When the recoil ejection of SiCl from the surface of Si(111):H (1 H per top Si) after H → Cl exchange at 7.8 sites/nm² (outward momentum normal to the surface imparted to the entire SiCl moiety, attached via 3 Si–Si bonds with its Si lying 2.06 Å beneath the topmost atom, 1.15 nm² simulation cell, 0 K) is calculated with r2SCAN (remark: this method missed its lab check on differences between elements' cohesive energies), the single-point removal energy of neutral SiCl with no geometry optimization is 6.14 eV.